{"compound": "TaNbGaB", "space_group": "#8", "method": "MS-PBEl", "density of states within about 0.4 eV of the Fermi level [states/eV per atom]": 0.333}
{"compound": "HfMnGe", "space_group": "#189", "method": "DFT (PBEsol)", "density of states within about 0.4 eV of the Fermi level [states/eV per atom]": 0.842, "highest zone-centre vibration of the computed cell [cm⁻¹]": 294.1}
{"compound": "SrCo2CuO4", "space_group": "P4/mmm", "method": "PBEsol+SOC", "density of states within about 0.4 eV of the Fermi level [states/eV per atom]": 0.809, "largest spin moment on one atom [μB]": 1.769, "largest orbital moment on one atom, in size [μB]": 0.095}
{"compound": "CdHgSnGeAs₄", "space_group": "#82", "method": "r2SCAN meta-GGA", "density of states within about 0.4 eV of the Fermi level [states/eV per atom]": 0.132, "highest zone-centre vibration of the computed cell [cm⁻¹]": 257.2, "energy of mixing from Cd2SnGeAs4 and Hg2SnGeAs4 in the I-42m structure [meV/atom]": 0.782}
{"compound": "L12-ordered Pt₃Co", "method": "LDA (VWN)", "density of states within about 0.4 eV of the Fermi level [states/eV per atom]": 1.420, "spin polarisation near the Fermi level [%]": -43.40, "largest spin moment on one atom [μB]": 1.914, "observed": "ordered moment 1.64 μB (L1_2 ordered, for Co, bulk, chemically ordered, polarized neutron scattering)"}
{"compound": "Zr3TiP2Se4", "space_group": "Pm", "method": "r2SCAN meta-GGA", "density of states within about 0.4 eV of the Fermi level [states/eV per atom]": 0.346}
{"compound": "Ge₅Pb₃C₆", "space_group": "#8", "method": "MS-PBEl", "density of states within about 0.4 eV of the Fermi level [states/eV per atom]": 0.241}
{"compound": "Hf₂NbC₃", "space_group": "#12", "method": "HSE06 hybrid DFT", "density of states within about 0.4 eV of the Fermi level [states/eV per atom]": 0.201}
{"compound": "Cu₃AgIn", "space_group": "#8", "method": "r2SCAN+D4", "density of states within about 0.4 eV of the Fermi level [states/eV per atom]": 0.268, "energy of mixing from Ag4In and Cu4In in the I4/m structure [meV/atom]": 54.32}
{"compound": "WTiGeSi₃", "space_group": "#123", "method": "r2SCAN meta-GGA", "density of states within about 0.4 eV of the Fermi level [states/eV per atom]": 0.316}
{"compound": "A15 W", "method": "HSE06 hybrid DFT", "density of states within about 0.4 eV of the Fermi level [states/eV per atom]": 0.302}
{"compound": "CaMgSn", "space_group": "#62", "method": "DFT (PBEsol)", "density of states within about 0.4 eV of the Fermi level [states/eV per atom]": 0.198, "shear modulus (Hill average) [GPa]": 30.61, "Young's modulus (Hill average) [GPa]": 74.49, "Poisson's ratio (Hill average)": 0.217, "longitudinal speed of sound in a polycrystal [km/s]": 4.685, "transverse speed of sound in a polycrystal [km/s]": 2.817}
{"compound": "Zr₃Co₄Ge₄", "space_group": "#71", "system": "(001) plane strained biaxially by -2.4%, remaining dimensions unchanged", "method": "HSE06 hybrid DFT", "density of states within about 0.4 eV of the Fermi level [states/eV per atom]": 0.374, "energy relative to the unstrained cell [meV/atom]": 23.93, "mean in-plane stress, positive in tension [GPa]": -11.63}
{"compound": "Ga₆N₂P₃As", "space_group": "#156", "system": "+2% biaxial strain parallel to (0001)", "method": "r2SCAN+rVV10+SOC", "density of states within about 0.4 eV of the Fermi level [states/eV per atom]": 0.046, "energy relative to the unstrained cell [meV/atom]": 9.151, "mean in-plane stress, positive in tension [GPa]": 4.060}
{"compound": "TiPd₃Zn₂", "space_group": "#123", "method": "optB86b-vdW+SOC", "density of states within about 0.4 eV of the Fermi level [states/eV per atom]": 0.544, "largest spin moment on one atom [μB]": 0.319, "largest orbital moment on one atom, in size [μB]": 0.002}
{"compound": "VW", "space_group": "#227", "system": "(2,2) superlattice", "method": "r2SCAN meta-GGA", "density of states within about 0.4 eV of the Fermi level [states/eV per atom]": 0.931, "Drude plasma energy (mean over directions) [eV]": 7.247, "resistivity times mean free path, ρλ (mean over directions) [10⁻¹⁶ Ω m²]": 5.840}